| formula | symmetry | functional | hyperbolic spectral bandwidth Δ(ħω) [eV] | avg. Im ε_inter for λ from 800 to 2500 nm |
|---|---|---|---|---|
| orthorhombic Zn5Ga2 | Ibam | r2SCAN meta-GGA | 0.00 | 95 |
| rhombohedral Ba2Cu15Zn2 | R-3m | r2SCAN meta-GGA | 0.00 | 60 |
| tetragonal Ni7GaGe2 | I4/mmm | r2SCAN meta-GGA | 0.00 | 53 |
| tetragonal CaAgIn3 | I4mm | r2SCAN meta-GGA | 0.00 | 24 |
| tetragonal MgAgIn | I4mm | r2SCAN meta-GGA | 0.28 | 38 |
| hexagonal CaPd3Al2 | P6/mmm | r2SCAN meta-GGA | 0.00 | 36 |
| rhombohedral LaNiPtAl | R3m | r2SCAN meta-GGA | 0.00 | 29 |
| tetragonal Rh2ZnIn | P4/mmm | r2SCAN meta-GGA | 0.00 | 19 |